DFT results

MACE-MPA-0 (machine-learned potential) predicts that YIr [P63/mmc] has a GH of 38.40 GPa, a VRH-averaged elastic modulus E of 103.1 GPa, an elastic stiffness c11 of 141.8 GPa, an elastic stiffness c12 of 69.36 GPa, an elastic stiffness c13 of 98.30 GPa and an elastic stiffness c33 of 210.0 GPa. PET-OMat-S+D3(BJ) (machine-learned potential) predicts that KAsS2 [P-3m1] has a GH of 28.69 GPa, a VRH-averaged elastic modulus E of 72.21 GPa, an elastic stiffness c11 of 85.28 GPa, an elastic stiffness c12 of 30.82 GPa, an elastic stiffness c13 of 29.78 GPa and an elastic stiffness c33 of 97.41 GPa. SevenNet-l3i5 (machine-learned potential) predicts that Zn4TiTa [Pmmm, orthorhombic] has a GH of 36.26 GPa, a VRH-averaged elastic modulus E of 100.0 GPa, a Poisson's ratio (Hill) of 0.379, a longitudinal acoustic velocity (polycrystalline average) of 4.615 km s⁻¹, a polycrystalline transverse sound velocity of 2.037 km s⁻¹ and a Debye temperature from elastic constants of 274.4 K. MACE-MPA-0 (machine-learned potential) predicts that CdSnGeZnO4 [Pm, monoclinic] has a GH of 16.78 GPa, a VRH-averaged elastic modulus E of 43.13 GPa, a maximum zone-centre phonon frequency ω_max of the modelled cell of 535.8 1/cm, a Poisson's ratio (Hill) of 0.285, a longitudinal acoustic velocity (polycrystalline average) of 3.173 km s⁻¹ and a polycrystalline transverse sound velocity of 1.740 km s⁻¹.